Compound; System; Theory; Remark; Result
amorphous Ga-Zn oxide (Ga:Zn = 1:5); "O vacancy holding one H (charge 0; as H on metal; the missing O was bonded to 4 Zn; nearest metals Zn at 2.0 Å, Zn at 2.0 Å, Zn at 2.1 Å, Zn at 2.3 Å and Zn at 3.5 Å)"; HSE06 on r²SCAN geometries; "not checked against measurements; a learned potential made the glass; it may ionize in a larger cell; this form is never the stable one in HSE06"; "overall ESR hyperfine broadening from In, Ga and H nuclei (standard deviation σ) 1.2 mT; standard deviation of the full EPR spectrum due to In, Ga and H hyperfine splittings excluding the largest-contributing nucleus 0.6 mT; spin participation ratio (as a fraction of a cell of about 150 atoms) 0.045"
a-In–Ga–Zn–O with cation ratio In:Ga:Zn = 5:1:6; "O vacancy holding one H (charge 0; as H on metal; the missing O was bonded to 1 In, 1 Ga and 2 Zn; nearest metals Ga at 1.6 Å, In at 2.0 Å, Zn at 2.6 Å, Zn at 2.7 Å and Zn at 2.7 Å)"; LAK on r²SCAN geometries; "not checked against measurements; a learned potential made the glass; it may ionize in a larger cell; this form is never the stable one in HSE06"; "overall ESR hyperfine broadening from In, Ga and H nuclei (standard deviation σ) 173.1 mT; standard deviation of the full EPR spectrum due to In, Ga and H hyperfine splittings excluding the largest-contributing nucleus 51.4 mT; spin participation ratio (as a fraction of a cell of about 160 atoms) 0.061"